Simulation summary

| Compound | Case | Functional | Remark | Shortest bond from adsorbate F to surface Hf [Å] | Shortest hydrogen bond (F-H···O, from the adsorbate's H to the acceptor) [Å] | Largest change in F-H bond length on adsorption [Å] |
|---|---|---|---|---|---|---|
| HF adsorbed on bare amorphous HfO2 | coverage 0.84 per nm², intact | r2SCAN+rVV10 | one small patch, and a learned potential made the glass; at best metastable, as a reacted form is lower in r2SCAN+rVV10 | 2.45 | 1.45 | 0.097 |